Calculations on an O atom (neighbours In at 2.18 Å (which has 6 O), In at 2.18 Å (6 O), In at 2.39 Å (6 O), In at 2.50 Å (6 O)) in amorphous In-Zn mixed oxide with a molar In-to-Zn ratio of 5:1 (melt-quench model no. 2, without defects, 1 eV smearing, energy calibration from the experimental ZnO peak position) with r2SCAN with half a core hole (remark: such values missed their lab check; a learned potential made the glass) yield an onset of the O K-edge absorption (where the cross-section reaches 0.25 Mb) of 531.03 eV, a centroid of the O K-edge absorption (over 528 to 548 eV) of 537.62 eV, a peak energy of the O K-edge absorption (1st of 3 peaks) of 533.5 eV, a peak energy of the O K-edge absorption (2nd of 3 peaks) of 536.1 eV and a peak energy of the O K-edge absorption (3rd of 3 peaks) of 539.1 eV. With binary-encounter-Bethe (BEB) theory on G0W0 levels//ωB97X-D3(BJ), we obtain for gaseous IrMeF (name: fluoro(methyl)iridium) (remark: not checked against measurements; a ground state's spin is unsure) a total electron-impact ionization cross section at 10 eV of 0.182 Å², a total electron-impact ionization cross section at 12 eV of 0.893 Å², a total electron-impact ionization cross section at 15 eV of 2.14 Å², a total electron-impact ionization cross section at 20 eV of 4.52 Å², a total electron-impact ionization cross section at 30 eV of 7.77 Å² and a total electron-impact ionization cross section at 50 eV of 10.4 Å². Calculations on B on Mg's site next to Na on Mg's site in MgO (space group Fm-3m) (charge -1, Cs symmetry, local vibrational mode: the highest of 3) with DFT (r2SCAN) (remark: its lab check passed, but had no case like this) yield a harmonic wavenumber of 793 cm-1 and a harmonic wavenumber (¹⁰B in place of ¹¹B at the defect's B) of 818 cm-1. Calculations on I-doped CdTe (F-43m, 9.0×10²⁰ cm⁻³, 6.25% of Te sites substituted) (neutral dopants in a periodic supercell, lattice constants fixed at the undoped r2SCAN+rVV10 values, without SOC) with TASK on r2SCAN geometries (remark: not checked against measurements; the sampled k-points may miss some valleys) yield a Fermi level above the conduction band edge of 1.024 eV. Calculations on the aqueous cleavage of the Ge-Ge bond of GeH2(GeH3)-GeH3 (a cluster model of germanium) by HF2⁻ (4 further explicit waters, etchant at 1 mol/L, direct path with no adduct) with ωB97M-V/SMD//B3LYP-D4 (remark: this method missed its lab check; rough, as its top isn't a saddle; ωB97M-V's barriers for Ge and SiGe are far above those from measured etch rates) yield a gas-phase electronic part of the Gibbs energy barrier at 25 °C of 76.4 kJ/mol, a continuum solvation part of the Gibbs energy barrier at 25 °C of 26.2 kJ/mol, a zero-point part of the Gibbs energy barrier at 25 °C of -4.6 kJ/mol, a thermal enthalpy part of the Gibbs energy barrier at 25 °C of 4.2 kJ/mol and an entropic (-TΔS) part of the Gibbs energy barrier at 25 °C of 40.8 kJ/mol. Calculations on a surface O atom (bonded to H and Si, and to B of the adsorbate; donating an H bond to O; 0.1 Å below the adsorbate-free surface's top heavy atom) beside intact adsorbed BI3 on hydroxylated α-cristobalite SiO₂(101) (single silanols, 4.9 OH/nm²) (0.61 nm⁻² coverage) with r2SCAN+rVV10 yield a bond length O-H of 1.00 Å, a bond length O-Si of 1.72 Å, a bond length O-B (to the adsorbate) of 1.52 Å and a hydrogen-bond length from H to its acceptor (donated to O) of 1.78 Å. With HSE06 ΔSCF on r2SCAN geometries, we obtain for an O atom (neighbours Ga at 1.93 Å (which has 5 O), In at 2.12 Å (6 O), In at 2.23 Å (6 O), In at 2.26 Å (6 O)) in amorphous In-Ga oxide (In:Ga = 2:1) (defect-free, quenched sample 3) (remark: not checked against measurements; a learned potential made the glass) a core-level O 1s binding-energy shift (relative to its element's mean in the defect-free film) of 0.11 eV. Calculations on Ru segregated at the Σ9 (114)[11̄0] symmetric tilt grain boundary in fcc Rh (replacing Rh at the most open boundary site, coverage of one solute atom per 1.23 nm²) with DFT (r2SCAN) (remark: this method missed its lab check) yield a segregation energy from a substitutional site in bulk Rh (negative if bound) of 0.15 eV. With rev-vdW-DF2, we obtain for CO₂ adsorbed on Ir(211) with an O precoverage of 5.5 nm⁻² (supercell area of 1.09 nm²) a net Bader charge on the adsorbate of -0.03 e, a work function change on adsorption of -0.09 eV and a highest harmonic wavenumber of the adsorbate of 2324 cm-1. With PBE0-D3(BJ)/SMD//B3LYP-D4, we obtain for the aqueous cleavage of the Si-O bond of SiF2-O in the ring SiF2O(SiH2O) (a cluster model of strained SiO2) by H3PO4 (3 further explicit waters, etchant at 1 mol/L, an alternative to the lowest path found, associative path) (remark: this method missed its lab check; rough, as a constrained structure stands in for a saddle) a Gibbs energy barrier at 25 °C (largest rise from the reactants or any minimum reached first) of 30.9 kJ/mol. With DD-RSH-CAM, we obtain for a cadmium dopant on a hafnium site in ordered Hf₀.₅Zr₀.₅O₂ (space group Cmmm) a highest stable charge of 2 e and a lowest stable charge of -2 e. Calculations on a C atom (in C4H10N; bonded to 2 H, N and C; one of 2 alike) of the adsorbed product of the step SiH2(NEt2)2 → SiH2(NEt2)* + NEt2* on clean (1̄11) face of HfO₂ in the monoclinic phase (0.76 nm⁻² coverage) with r2SCAN+rVV10 (remark: the product may have lower forms) yield a shortest bond length C-H of 1.09 Å, a longest bond length C-H of 1.10 Å, a bond length C-N of 1.46 Å, a bond length C-C of 1.53 Å and a height above the adsorbate-free surface's top heavy atom of 2.0 Å. Calculations on a complex of a hafnium dopant on an aluminum site and a gallium dopant on an aluminum site in alpha-Al₂O₃ (charge 0, spin 1/2, about C3 symmetry, nucleus: O with 4 Al at 1.86 to 1.99 Å, 4.95 Å from the atom with the most spin, mean of 3 alike) with hybrid DFT (HSE06) (remark: this charge is never the stable one) yield a principal ¹⁷O hyperfine value (smallest in size) of -2.89 MHz, a principal ¹⁷O hyperfine value (middle in size) of -2.99 MHz, a principal ¹⁷O hyperfine value (largest in size) of -4.93 MHz and a core-polarization part of the isotropic ¹⁷O hyperfine coupling of 0.40 MHz. Calculations on gaseous AuI2 (name: gold diiodide) with binary-encounter-Bethe (BEB) theory on G0W0 levels//ωB97X-D3(BJ) (remark: not checked against measurements) yield a total electron-impact ionization cross section at 70 eV of 17.2 Å², a total electron-impact ionization cross section at 100 eV of 16.1 Å², a total electron-impact ionization cross section at 200 eV of 12.2 Å², a total electron-impact ionization cross section at 500 eV of 6.97 Å² and a total electron-impact ionization cross section at 1000 eV of 4.18 Å². With ωB97X-D3(BJ), we obtain for the gas-phase ligand-exchange reaction NbI₅ + Al(C₂H₅)₃ → Nb(C₂H₅)I₄ + Al(C₂H₅)₂I a Nb-C distance (new bond in the first product) of 2.15 Å, a Nb-C Mayer bond order (new bond in the first product) of 1.09, a Hirshfeld charge on the Nb in the first product of 0.54 e, a Al-I distance (new bond in the second product) of 2.47 Å, a Al-I Mayer bond order (new bond in the second product) of 1.15 and a Hirshfeld charge on the Al in the second product of 0.51 e. With DD-PBE0 on HSE06 geometries, we obtain for a palladium dopant on a tin site in rutile SnO₂ (charge +1, spin 1/2, about C2v symmetry, nucleus: O with 1 Pd at 1.95 Å and 2 Sn at 2.10 Å, 3.9 Å from the atom with the most spin) an isotropic ¹⁷O hyperfine coupling a of -0.77 MHz, an axial ¹⁷O hyperfine coupling b (A∥ = a + 2b) of -9.33 MHz and a net spin on the atom (in its Voronoi cell) of 0.037 electrons.